crystal & symmetry & theory & formation energy from the elements [eV/atom] \\
\hline
Ti6PdAu & F4132, No. 210 & r2SCAN meta-GGA & -0.37 \\